Calculated properties

Crystal & Space group & System & Theory & Remark & Result \\
\hline
In$_{3}$NAsSb & No. 156 & at 0.5 gigapascals & PBEsol & - & density of electronic states g(E) within roughly 0.4 eV on either side of the Fermi level 0.153 states/eV per atom \\
Ba8Sb2AsP & Amm2 & - & PBEsol+D3(BJ) & - & density of electronic states g(E) within roughly 0.4 eV on either side of the Fermi level 0.613 states/eV per atom \\
IrPt$_{7}$Si$_{8}$ & No. 6 & biaxially strained by +3% in the (100) plane, cell otherwise fixed & PBE & - & density of electronic states g(E) within roughly 0.4 eV on either side of the Fermi level 0.279 states/eV per atom; strain energy per atom 32.38 meV/atom; avg. in-plane stress (+ = tension) 10.44 GPa \\
TaC & No. 156 & - & PBEsol & - & density of electronic states g(E) within roughly 0.4 eV on either side of the Fermi level 0.405 states/eV per atom \\
CoNi$_{5}$Cu$_{2}$Al$_{8}$ & No. 65 & - & PBEsol & - & density of electronic states g(E) within roughly 0.4 eV on either side of the Fermi level 0.399 states/eV per atom \\
SnZrNb$_{2}$O$_{8}$ & No. 25 & - & PBE & doubtful & density of electronic states g(E) within roughly 0.4 eV on either side of the Fermi level 0.495 states/eV per atom \\
ordered NiGe$_{0.5}$Si$_{0.5}$ & No. 8 & - & rev-vdW-DF2 & - & density of electronic states g(E) within roughly 0.4 eV on either side of the Fermi level 0.278 states/eV per atom \\
SnSi$_{11}$ & No. 21 & (001) biaxial strain, ε = -0.8% & r2SCAN & - & density of electronic states g(E) within roughly 0.4 eV on either side of the Fermi level 0.339 states/eV per atom; avg. in-plane stress (+ = tension) -1.871 GPa \\
Hf$_{2}$Zr$_{5}$N$_{7}$ & No. 12 & ordering with C2/m symmetry, 33% of pairs unlike & r2SCAN & - & density of electronic states g(E) within roughly 0.4 eV on either side of the Fermi level 0.312 states/eV per atom; energy difference ΔE with respect to the C2/m arrangement having 38% dissimilar-atom pairs 3.585 meV/atom \\
Na$_{9}$Ga$_{4}$ & No. 63 & at 3 gigapascals & optB86b-vdW & doubtful & density of electronic states g(E) within roughly 0.4 eV on either side of the Fermi level 0.379 states/eV per atom \\
TaSiC$_{2}$ & No. 156 & ordering with P3m1 symmetry, 38% of pairs unlike & r2SCAN & - & density of electronic states g(E) within roughly 0.4 eV on either side of the Fermi level 0.283 states/eV per atom \\
CoAl$_{5}$ & No. 167 & in the MoAl$_{5}$ lattice & LDA & - & density of electronic states g(E) within roughly 0.4 eV on either side of the Fermi level 0.654 states/eV per atom \\